Computed values

orthorhombic In4MgSc5 (Pmmm)
functional: r2SCAN
B_0: 68 GPa